Ru (space group Fm-3m), interstitial O atom at an intrinsic stacking fault (ISF) on (111) by r²SCAN (VASP) (remark: not checked against measurements) -> ΔE_seg, most favourable site in the fault, negative values favouring segregation 0.438 eV, minimum segregation energy among sites near the fault, negative if attractive 0.171 eV
SiC (space group P6_3mc), interstitial lithium atom at a (0001) single Shockley fault (1SSF) with (3,1) stacking, 4H polytype, Zhdanov numbers counted towards the Si face, charge +1 by r²SCAN (remark: not checked against measurements) -> energy of segregation from the guest's lower-energy side of the polar fault to its preferred site within or next to the fault (negative when bound) 0.011 eV
Cu (space group Fm-3m), substitutional Ni on the Cu site at the maximum of the generalized stacking fault energy (GSFE) curve for 1/6[11-2] slip on the (111) plane by RPBE on r²SCAN geometries (remark: not checked against measurements) -> segregation energy at the site closest to the fault plane (negative = bound) 0.028 eV, minimum segregation energy among sites near the fault, negative if attractive -0.003 eV
InN (space group P6_3mc), Tl substituting for In at the I2 intrinsic stacking fault on (0001), charge 0 by r²SCAN (remark: not checked against measurements) -> segregation energy at the site closest to the fault plane (negative = bound) -0.043 eV, change in fault energy per 1% of sites, estimated for a dilute random solid solution -0.8 mJ/m²
Rh (space group Fm-3m), substitutional Ti on the Rh site at the maximum of the generalized stacking fault energy (GSFE) curve for 1/6[11-2] slip on the (111) plane by PBEsol on r²SCAN geometries (remark: not checked against measurements) -> segregation energy at the site closest to the fault plane (negative = bound) 0.000 eV, minimum segregation energy among sites near the fault, negative if attractive -0.128 eV
Ge (space group Fd-3m), Al_Ge at the (111) extrinsic stacking fault, charge 0, with its carrier, as in a heavily doped crystal by HSE06 on r²SCAN geometries (VASP) (remark: not checked against measurements; the cell has little or no gap) -> segregation energy at the site closest to the fault plane (negative = bound) -0.029 eV
Si (space group Fd-3m), C replacing Si at the coherent twin interface with (111) twin plane, charge 0 by HSE06 on r²SCAN geometries (VASP) (remark: not checked against measurements) -> segregation energy at the site closest to the fault plane (negative = bound) 0.037 eV, minimum segregation energy among sites near the fault, negative if attractive -0.003 eV
Ir (space group Fm-3m), substitutional Ca on the Ir site at the maximum of the generalized stacking fault energy (GSFE) curve for 1/6[11-2] slip on the (111) plane by PBEsol on r²SCAN geometries (remark: not checked against measurements) -> segregation energy at the site closest to the fault plane (negative = bound) -0.387 eV